Calculated properties

compound  symmetry  case  method  result
η-AuSn₄  Ccce, no. 68  ε_[010] = +3%, uniaxial  PBEsol+D3(BJ)  density of states within about 0.2 eV of the Fermi level 0.458 states/eV per atom
FePd3Ni12  P4/mmm  -  MACE-MPA-0 (machine-learned potential)  volume 12 Å³ per atom